First-principles data

Crystal; Functional; Remark; Energy difference between substitutional Sn and the most stable state of Sn there [eV]; Relative stability of the Sn_Mo–V_Mo pair (energy above the most stable Sn state there) [eV]
Sn diffusion along the Σ3(112)[1-10] symmetric tilt GB in bcc Mo; RPBE; the same calculation in r2SCAN missed its lab check; 0.00; 1.89